{"compound": "Cs2CdSeS", "space_group": "Ima2", "method": "hybrid DFT (HSE06)", "mean Se–neighbor distance (2 nearest neighbors) [Å]": 2.705}
{"compound": "triclinic ordered KAlSe1.5S0.5", "space_group": "P1", "method": "DFT (r2SCAN)", "mean Se–neighbor distance (2 nearest neighbors) [Å]": 2.390}
{"compound": "monoclinic SnAlNaTe2Se2", "space_group": "C2", "method": "DFT (r2SCAN)", "mean Se–neighbor distance (2 nearest neighbors) [Å]": 2.476, "mean Te–neighbor distance (2 nearest neighbors) [Å]": 2.693}
{"compound": "Ge4TeSeS4", "space_group": "P1", "method": "DFT (PBEsol)", "mean Se–neighbor distance (2 nearest neighbors) [Å]": 2.389}
{"compound": "monoclinic ordered AgBTe1.5Se0.5", "space_group": "C2", "method": "hybrid DFT (HSE06)", "mean Se–neighbor distance (2 nearest neighbors) [Å]": 2.076, "mean Te–neighbor distance (2 nearest neighbors) [Å]": 2.295}
{"compound": "monoclinic CdNa2GeSe3S", "space_group": "Cm", "method": "DFT (PBEsol)", "mean Se–neighbor distance (2 nearest neighbors) [Å]": 2.533, "mean S–neighbor distance (2 nearest neighbors) [Å]": 2.399}